First-principles data

CuF6Pt (space group R-3, #148)
functional: r2SCAN+SOC
magnetic moment per atom: 0.12 μB per atom